r²SCAN run on In4SnBi in Pmma, orthorhombic finished: cell volume per atom = 28 Å³ per atom
r²SCAN run on Pd13Te3 in Fd-3m, cubic finished: unscreened Drude plasma energy = 3.68 eV, quasi-static Q_LSPR (−ε1/ε2) at 633 nm = 0.37, solar absorptance of an opaque sample = 38 %, T_lum (film thickness 10 nm) = 32 %, avg. Im ε_inter for λ from 800 to 2500 nm = 41
r²SCAN run on VCr2PtN in P4/mmm, tetragonal finished: reflectance at a wavelength of 450 nm = 55 %, reflectance at a wavelength of 550 nm = 54 %, reflectance at a wavelength of 633 nm = 54 %, reflectance at a wavelength of 650 nm = 55 %
r²SCAN run on BaSrCu4 in Immm finished: avg. Bader vol. (Ba) = 27.1 Å³, avg. Bader vol. (Sr) = 20.5 Å³, avg. Bader vol. (Cu) = 23.0 Å³
r²SCAN run on MgMnPd6 in I4mm finished: distance between the nearest manganese and palladium atoms = 2.74 Å, distance between nearest palladium atoms = 2.75 Å, distance between the nearest magnesium and palladium atoms = 2.77 Å
r2SCAN+rVV10 run on Pu2Br4F in R-3m, rhombohedral finished: magnetic moment per atom = 1.6 μ_B/atom
r²SCAN run on MgIr2Si in Cmcm, orthorhombic finished: reflectance trough wavelength = 630 nm, R at the reflectance dip = 42 %
r²SCAN run on CaIr6Ga12 in R-3m finished: resistivity × MFP, worst axis = 25.3 ×10⁻¹⁶ Ω m²
r²SCAN run on Sr3IrGa3 in C2/m, monoclinic finished: average QTAIM charge of Sr = 1.30 e, average QTAIM charge of Ir = -1.65 e, average QTAIM charge of Ga = -0.75 e
r²SCAN run on Sr3CdRhO6 in R-3c, rhombohedral finished: avg. Bader vol. (Sr) = 16.1 Å³, avg. Bader vol. (Cd) = 15.8 Å³, avg. Bader vol. (Rh) = 10.5 Å³, avg. Bader vol. (O) = 13.4 Å³
r²SCAN run on SrIn(PO4)2 in C2/m, monoclinic finished: rigidity modulus = 33.1 GPa, tensile modulus = 84.0 GPa, transverse contraction ratio = 0.27, crystal density = 3.94 g/cm³, bulk modulus (K) = 53.2 GPa, universal anisotropy index A^U = 1.0
r²SCAN run on MoPt2GeSi2 in Pmc21, orthorhombic finished: avg. Im ε_inter for λ from 800 to 2500 nm = 12
r²SCAN run on NbNiRu in Amm2 finished: cell volume per atom = 14 Å³ per atom
r²SCAN run on SrMg2Si in P4/nmm, tetragonal finished: real part of the dielectric constant at a wavelength of 633 nm = 13, Im(ε) at 633 nm = 25
r2SCAN+rVV10 run on K2Sc2US6 in C2/m, monoclinic finished: magnetic moment per atom = 0.0 μ_B/atom
r²SCAN run on V5Zn2C3 in R-3m, rhombohedral finished: calculated Eg = 0.0 eV
r2SCAN+rVV10 shifted to the HSE06 gap run on RaSn3Br8 in R-3m, rhombohedral finished: no(589 nm) = 2.34, refractive index n in the crystallographic c direction at λ = 589 nm = 2.19
r2SCAN+rVV10 run on Ca2LaCu2Ge2 in R-3m, rhombohedral finished: incompressibility = 39 GPa
r2SCAN+rVV10 run on AuAlSe2 in P42/m finished: avg. Bader vol. (Au) = 30.9 Å³, avg. Bader vol. (Al) = 6.1 Å³, avg. Bader vol. (Se) = 35.8 Å³
r2SCAN shifted to the HSE06 gap + spin-orbit coupling run on PbBi2F8 in C2/m, monoclinic finished: n(0) = 1.87, ε∞ = 3.51, n at 589 nm = 1.91, static electronic birefringence = 0.033, birefringence at 589 nm = 0.034, νd = 31
r2SCAN+rVV10 shifted to the HSE06 gap run on Li2SrZrCl8 in P-1, triclinic finished: n (λ = 589 nm, E at 52° to b) = 1.75, refractive index n for 589 nm light polarised at 29° to the c axis = 1.79, n (λ = 589 nm, E at 34° to a) = 1.81
HSE run on RbPbFeBr5 in C2/c, monoclinic finished: calculated minimum direct band gap = 3.50 eV, calculated Eg (with SOC) = 3.21 eV
r2SCAN+rVV10 run on Ta2CSb2 in R-3m, rhombohedral (remark: elastically unstable) finished: elastic stiffness C11 = 185 GPa, elastic stiffness C12 = 80.4 GPa, elastic stiffness C13 = 18.4 GPa, elastic stiffness C33 = 60.0 GPa, elastic stiffness C44 = -1.5 GPa, elastic stiffness C14 = -1.0 GPa
r²SCAN run on Ac(SO4)F in C2/m, monoclinic finished: electron effective mass along the b axis = 0.45 m0, effective electron mass at 19° to the [10−1] direction = 0.56 m0, electron effective mass along [101] = 0.58 m0